Ta2BC [Cmcm], neutral vacant C site (Va_C) by r2SCAN meta-GGA → vacancy formation energy of the most electronegative element 1.03 eV, net magnetic moment of the vacancy supercell relative to the pristine supercell 0.00 μB
Li15CuNi4(PO4)8 [P1] by r2SCAN+U → volume per atom 11 Å^3/atom